Calculated properties

Task: estimate the DFT-HSE06 result for V<sub>2</sub>CO in P6<sub>3</sub>/mmc (+2.4% shear strain between [0001] and [1-100]).
Answer: computed VBM–CBM gap 0.00 eV

Q: What does r2SCAN+rVV10+SOC give for C<sub>2</sub>H<sub>6</sub>Br<sub>5</sub>SeTa in Cmc2<sub>1</sub> (at 4 GPa)?
A: The volume is 16.3 Å³ per atom.

Q: What does PET-OMat-S (machine-learned potential) give for TaNb<sub>5</sub>C<sub>3</sub>Te<sub>6</sub> in Cm (remark: doubtful: it includes the strain energy of another functional's geometry)?
A: The ΔH<sub>f</sub> is -0.52 eV atom⁻¹.

Task: estimate the optB86b-vdW result for Cl in Pbca (at 8 GPa).
Answer: computed direct gap E<sub>g</sub>,dir 1.870 eV

Task: estimate the DFT-r2SCAN result for Mn<sub>3</sub>Al<sub>5</sub> in Cmmm (+0.75% biaxial strain in the (001) plane).
Answer: magnetic moment 0.00 μB/atom

Task: estimate the DD-RSH-CAM result for C14H8S6 in P21/c (at 1 GPa).
Answer: computed direct gap E<sub>g</sub>,dir 2.677 eV

Q: What does DFT-HSE06 give for LaTiCu<sub>2</sub>Ni<sub>2</sub> in P-3m1 (remark: doubtful: it includes the strain energy of another functional's geometry)?
A: The ΔH<sub>f</sub> is -0.15 eV atom⁻¹.

Q: What does HISS give for Zr<sub>3</sub>SiN in Cmcm?
A: The computed VBM–CBM gap is 0.00 eV.